Computed values

According to r2SCAN+rVV10, InGaAl2P2SbAs (Cm) has a mixing enthalpy with respect to Cm InGaAl$_{2}$P$_{2}$Sb$_{2}$ and Cm InGaAl$_{2}$P$_{2}$As$_{2}$ of 19.85 meV atom⁻¹.